{"compound": "glassy InGaZnO4", "system": "Zn atom (bonded to 4 O; 3.81 Å from the defect) at an O vacancy (charge 0; the missing O was bonded to 1 In, 1 Ga and 1 Zn; nearest metals In at 1.6 Å, Ga at 1.7 Å, Zn at 2.2 Å, Zn at 3.0 Å and Ga at 3.6 Å)", "method": "HSE06 on r2SCAN geometries", "remark": "such values missed their lab check; a learned potential made the glass", "⁶⁷Zn NQCC (C_Q) [MHz]": 19.6}